According to ωB97M-V//r2SCAN+rVV10, the NH₂/GaN(10-10) adsorption system with a bare substrate (adsorbed without dissociation, 1.01/nm²) (remark: not checked against measurements) has an adsorption energy (negative if bound) of -2.11 eV.
According to CCSD(T)-corrected RPA+rSE//r2SCAN+rVV10, AlMe3 adsorbed on α-quartz SiO2(10-10) with 7.6 vicinal silanols per nm² (adsorbed without dissociation, 0.76/nm²) (remark: not checked against measurements; counts from the monomer, though the vapour can be largely dimers) has an adsorption energy (negative if bound) of -1.04 eV.
At the r2SCAN+rVV10//rev-vdW-DF2 level, Rh(acac)(CO)2 adsorbed on Rh(111) precovered with 5.1 O per nm² (1.57 nm² cell, acac: acetylacetonate) (remark: the same calculation in rev-vdW-DF2 missed its lab check on clean surfaces; the slab's lower magnetic state isn't used) shows an adsorption energy (negative if bound) of -3.21 eV and a change in adsorption energy from the clean surface (positive if weaker) of 0.74 eV.
At the HSE06-D3//r2SCAN+rVV10 level, SiF₄ on hydroxylated monoclinic ZrO₂(-111) with 4.5 bridging OH per nm² (adsorbed without dissociation, 0.75/nm²) (remark: not checked against measurements; a bond of the surface opens) shows an adsorption energy (negative if bound) of -2.60 eV.